[revPBE+SOC] Pd2AuAgCu2Sn2 (#6) (remark: doubtful: it includes the strain energy of another functional's geometry): formation energy referenced to the Pm phases of Pd3AgCu2Sn2 and Au3AgCu2Sn2 = 2.501 meV per atom